Computed values

| compound | symmetry | functional | result |
|---|---|---|---|
| tetragonal Au7CdAl2(001) surface | I4/mmm, #139 | r²SCAN | WF 4.23 eV |
| tetragonal Ag2CdGeO4 | I-4, #82 | the RPA on formation and cohesion (on r2SCAN's orbitals) | RPA cohesive energy 3.55 eV/atom; RPA energy of formation ΔEf -1.03 eV/atom |
| monoclinic CsTe4 | P21/c, #14 | diffusion Monte Carlo on cohesion (with LDA's fixed nodes) | E_coh (DMC) 2.486 eV/atom |
| tetragonal NiRh3Zn4 | P4/mmm, #123 | r²SCAN | average volume per atom 12.9 Å³/atom |